Simulation summary

compound, symmetry, functional, magnetic moment per atom [Bohr magnetons per atom]
Fe2GeO5, "P2/m, No. 10", HSE, 0.00